formula & space group & functional & theoretical bandgap energy [eV] \\
\hline
CsLiO & R-3m & HSE06+D3 & 3.45 \\
CeIr$_2$Zn$_2$ & I4/mmm & DFT-r2SCAN & 0.00 \\